Computed values

Task: estimate the r2SCAN result for YPdGeSi (Cmcm) ((010) biaxial strain, ε = +1%).
Answer: density of states within about 0.2 eV of the Fermi level 0.282 states/eV per atom, energy relative to the unstrained cell 1.066 meV/atom and mean in-plane stress, positive in tension 0.952 GPa

Task: estimate the PBEsol result for Pd$_3$Sb$_4$ (C2/m) (under 7.5 GPa).
Answer: density of states within about 0.2 eV of the Fermi level 0.410 states/eV per atom

Task: estimate the r2SCAN+rVV10 result for SrTi$_2$HfO$_6$ (P4/mmm) (under 6 GPa).
Answer: density of states within about 0.2 eV of the Fermi level 0.450 states/eV per atom

Q: What does WC give for Sr$_2$TaO$_4$ (I4/mmm) (uniaxially strained by +3% along [100])?
A: The density of states within about 0.2 eV of the Fermi level is 0.368 states/eV per atom.

Task: estimate the WC result for Sc4RuPd2Zn (R-3m) (remark: doubtful: the k-mesh, or the interpolation on it, may be too coarse).
Answer: density of states within about 0.2 eV of the Fermi level 0.582 states/eV per atom

Q: What does LDA+SOC give for LaCu5 (F-43m)?
A: The density of states within about 0.2 eV of the Fermi level is 0.465 states/eV per atom.

Task: estimate the HSEsol result for ordered TiIn$_{0.8}$Ga$_{0.2}$ (P4/mmm).
Answer: density of states within about 0.2 eV of the Fermi level 0.388 states/eV per atom

Q: What does PBEsol give for NbIrCo$_2$ (Amm2)?
A: The density of states within about 0.2 eV of the Fermi level is 0.813 states/eV per atom.

Task: estimate the r2SCAN result for TiPd2Ag4 (C2/m) (+1% uniaxial strain along [010], other dimensions held).
Answer: density of states within about 0.2 eV of the Fermi level 0.454 states/eV per atom

Task: estimate the PBEsol result for PtCu$_2$Al$_3$ (P-3m1).
Answer: density of states within about 0.2 eV of the Fermi level 0.234 states/eV per atom

Q: What does r2SCAN give for Au$_4$CuGa (Cmmm)?
A: The density of states within about 0.2 eV of the Fermi level is 0.306 states/eV per atom, the shear modulus (Hill average) is 20.98 GPa, the Young's modulus (Hill average) is 60.01 GPa, the Poisson's ratio (Hill average) is 0.430, the longitudinal speed of sound in a polycrystal is 3.297 km/s and the transverse speed of sound in a polycrystal is 1.152 km/s.

Task: estimate the PBEsol result for Mn$_3$Co (P6$_3$/mmc) (under 2 GPa).
Answer: density of states within about 0.2 eV of the Fermi level 1.117 states/eV per atom, shear modulus (Hill average) 172.5 GPa, Young's modulus (Hill average) 437.9 GPa, elastic constant C11 534.8 GPa, elastic constant C12 218.5 GPa and elastic constant C13 180.0 GPa